First-principles data

1. Ga6Se5S (P3m1): r2SCAN+D3(BJ) electron effective mass m* 0.17 m₀
2. RbLiWO4 (P31c): DFT-HSE06 formation energy -2.3 eV/atom